Computed values

1. the gas-phase protolysis WF6 + HI → WF5I + HF: CCSD(T)//ωB97X-D3(BJ) (remark: the same calculation in ωB97M-V missed its lab check on activation energies; part of the path wasn't followed, so the barrier may be higher; its basis overbinds saddles with such heavy atoms, so the barrier is probably too low) singlet TS enthalpy relative to isolated reactants (T = 298 K) 124.1 kJ mol⁻¹
2. ZrRhSn [No. 189], r²SCAN geometry: HSE06 a-axis ρ₀λ figure of merit in the constant-mean-free-path approximation 261 ×10⁻¹⁶ Ω m², product of bulk resistivity and electron mean free path for current along c, with constant mean free path 12.6 ×10⁻¹⁶ Ω m², ρλ (constant λ, from direction-averaged σ) 34.5 ×10⁻¹⁶ Ω m²
3. alpha-Ga2O3 [No. 167], N interstitial defect (N(i)): G0W0@r2SCAN + r2SCAN relaxation energies (remark: a lower state may be missing; the host's gap may be too narrow; not converged with the cell's size; not checked against measurements) acceptor ionization energy (0/-) 3.49 eV
4. the reaction Ru(tmm)(CO)3* → Ru(CO)3* + tmm* on Ru(0001) precovered with 7.5 H per nm², 1.59 nm² cell, tmm: trimethylenemethane: harmonic transition-state theory on RPBE//rev-vdW-DF2 (remark: an adsorbed state may be short-lived; DFT didn't follow the whole path; may be too fast, as any rise to the separated fragments isn't counted) log₁₀ of the forward rate constant kf (s⁻¹) at 200 °C 6.4, log₁₀ of the forward rate constant kf (s⁻¹) at 300 °C 7.4, log₁₀ of the forward rate constant kf (s⁻¹) at 400 °C 8.1
5. IrSi [No. 62], (101)-oriented surface, outer planes as cut: Si/Si/Ir2/Ir at depths of 0.0/0.5/0.7/2.4 Å, axes: 5.6 × 3.3 × 6.3 Å: RPBE//rev-vdW-DF2 (remark: not checked against measurements) surface energy 1.81 J m-2
6. α-cristobalite SiO2(101) with 4.9 single silanols per nm², reaction O-Ru(EtCp)* + H2 → O-RuH* + EtCpH (co-reactant's ligand exchange; following O-H* + Ru(EtCp)(dmpd) → O-Ru(EtCp)* + Hdmpd; the grafted Ru is bonded to one O and one OH of the surface; dmpd = 2,4-dimethylpentadienyl), 1.63 nm² cell: r2SCAN+rVV10 (remark: the reference surface relaxed to a lower form) r(Ru-H), bond formed, in the product geometry 1.57 Å
7. amorphous In-Ga-Zn-O (In:Ga:Zn = 5:1:3), Ga atom (bonded to 5 O; 4.00 Å from the defect) at interstitial H (charge -1; as H on metal; nearest metals In at 1.8 Å, Zn at 1.9 Å, In at 2.7 Å, Zn at 2.8 Å and Zn at 3.6 Å): r2SCAN (remark: not checked against measurements; a learned potential made the glass; usually not the lowest form at this charge; without the cell's charged background, about 0.2 eV higher per unit of positive charge; with the core hole its sign may differ) initial-state contribution to the Ga 1s binding energy shift from the average over Ga atoms in the defect-free film 0.14 eV, Ga 1s BE shift (initial state only, same atom, defective minus pristine) -0.07 eV
8. gas-phase dissociative ionization e⁻ + CF3CH=CHF → CF3CHCF⁺ (rearranged) + H + 2 e⁻, parent molecule: (E)-1,3,3,3-tetrafluoropropene: PBE0-D3(BJ)//ωB97X-D3(BJ) 0 K thermochemical threshold energy 11.55 eV
9. pristine tantalum (110) substrate, O atom (in C2H5O; bonded to C, and to 3 Ta of the surface) of reacted EtOH (split into C2H5O (on Ta) and H (on Ta)), adsorbed at a surface density of 0.81 × 10¹⁴ per cm²: RPBE ΔSCF on r2SCAN+rVV10 geometries (remark: other products may be lower) BE(O 1s) relative to the Fermi edge with single-line experimental calibration 532.32 eV
10. InGaZnO4 (amorphous, quench rate = 3 K/ps), In atom (neighbours O at 2.11, 2.16, 2.17 and 2.25 Å; nearest metal Zn at 2.90 Å; 4.98 Å from the defect) with the most spin in its sphere at an O vacancy holding one H (charge 0; as H on metal; the missing O was bonded to 1 In, 1 Ga and 1 Zn; nearest metals Zn at 1.7 Å, In at 2.0 Å, Ga at 2.4 Å, Ga at 3.4 Å and Ga at 3.6 Å): LAK on r2SCAN geometries (remark: not checked against measurements; a learned potential made the glass; the isotropic part lacks core polarization; this form is never the stable one in HSE06) A_iso(¹¹⁵In) 2248 MHz, weakest principal hyperfine coupling to the indium-115 nucleus 2177 MHz, ¹¹⁵In hyperfine coupling tensor principal component (intermediate in magnitude) 2183 MHz, ¹¹⁵In hyperfine interaction along the principal axis of strongest coupling 2386 MHz
11. dissociative electron ionisation of an isolated BH(OH)2 molecule giving neutral B(OH)2, H⁺ and 2 outgoing electrons: CCSD(T)//ωB97X-D3(BJ) (remark: not checked against measurements) 0 K thermochemical threshold energy 18.13 eV
12. reaction (Cp)* → CHCHCHCHCH* on Co/Si-terminated CoSi(100): harmonic transition-state theory on RPBE//rev-vdW-DF2 (remark: the barrier may be too low, as DFT didn't follow the whole path) log₁₀ of the forward rate constant kf (s⁻¹) at 200 °C 1.4, log₁₀ of the forward rate constant kf (s⁻¹) at 300 °C 3.4, log₁₀ of the forward rate constant kf (s⁻¹) at 400 °C 4.8, log10(k_−1/s⁻¹), reverse step, T = 300 °C 6.7
13. acid ionization [MoO2Cl2(H2O)2](aq) ⇌ H⁺(aq) + [MoO2Cl2(OH)(H2O)]⁻(aq): PBE0-D3(BJ)/SMD//B3LYP-D4 with no outer waters and a literature proton hydration energy (remark: the same calculation in ωB97M-V/SMD missed its lab check; the method's mean absolute error on like measurements is 4.1 log units) pK_a at 25 °C 0.8
14. gas-phase dissociation SnH2(iPr) → SnH2 + iPr: r2SCAN-D4//ωB97X-D3(BJ) (remark: not checked against measurements) bond cleavage energy at 0 K 1.34 eV
15. GeSi3 [P-4m2], Mn on Si's site, an ordered alloy, on the 2g site with 2 Si + 2 Ge neighbours at a mean 2.38 Å: r2SCAN with HSE06 band edges (remark: less sure for a partly filled d or f shell; this method missed its lab check) E(+/0) - E_VBM 0.26 eV, donor ionization energy (+/0) 0.67 eV, acceptor ionization energy (0/-) 0.61 eV, E_CBM - E(0/-) 0.31 eV
16. the gas-phase ion-pair formation e⁻ + Hf(NMe2)3(NEtMe) → Hf(NMe2)3⁺ + NEtMe⁻ + e⁻: B2GP-PLYP-D3(BJ)//ωB97X-D3(BJ) (remark: not checked against measurements) 0 K thermochemical threshold energy 8.80 eV